DFT results

AgBiF4 [I41/amd, tetragonal] by PET-MAD-S 1.6 (machine-learned potential) (remark: without LO-TO splitting) -> highest Γ-point phonon frequency 420 cm^-1
Sr2FeO2Cl2 [I4/mmm, tetragonal] by r²SCAN (remark: without LO-TO splitting) -> highest Γ-point phonon frequency 516 cm^-1